Calculated properties

With GGA-PBEsol, we obtain for Hf5ZrC3O2 (P1) a bulk modulus of 209 GPa.